PBE+rVV10L gives HfNbGe4 [F222] (+3% biaxial strain in the (001) plane) a density of states within about 0.2 eV of the Fermi level of 0.332 states/eV per atom.
DFT-r2SCAN gives the strontium hafnium zirconium oxide Sr$_{2}$HfZrO$_{6}$ [P4/mmm, #123] a volume of 14.1 Å³ per atom.
MACE-MPA-0 (machine-learned potential) gives BiRuO3 [R3c] (-1% biaxial strain in the (11-20) plane) a volume of 12.7 Å³ per atom.
Measurements on ZrSe2 (1T, P-3m1) find a band gap of 1.1 eV. r²SCAN0 gives the zirconium selenide ZrSe$_{2}$ [P4$_{2}$/nmc, #137] a calculated band gap of 1.94 eV.
When BiFeO3 (perovskite) is measured, the saturation moment per atom is 0.01 μB (in a saturating field, 5 K, weak ferromagnetism of canted antiferromagnet, epitaxial film, SQUID magnetometry). TPSS predicts that rhombohedral BiFeO$_{3}$ [R3c, #161] (+2.25% biaxial (0001) strain at constant perpendicular cell length) has a net magnetic moment of 0.00 μB per atom.
DFT-r2SCAN gives GeSi3O8 [C2] (remark: doubtful: it includes the strain energy of another functional's geometry) a formation energy of -2.72 eV per atom.
SevenNet-l3i5 (machine-learned potential) predicts that GeTi$_{2}$O$_{6}$ [C2, #5] has a lowest optical phonon at the zone centre (negative if imaginary) of 67.01 cm⁻¹.
DFT-PBEsol predicts that a two-dimensional (2D) nanosheet of zirconium molybdenum oxide ZrMo$_{2}$O$_{8}$ (remark: doubtful) has a hole mass (harmonic mean over directions) of 5.776 m_e.